Computed values

Crystal	Method	Energy of segregation per defect [eV]	Interfacial energy of the grain boundary [J/m²]	Grain-boundary free volume [Å]
Σ9(221) grain boundary in Cu with S in hole 1 and its roomy atom taken out	PET-MAD (a learned potential)	-0.499	1.03	1.05